Computed values

r2SCAN predicts that cation-ordered rock salt Li3NbO4 has a net spin moment of 0.00 μ_B/atom.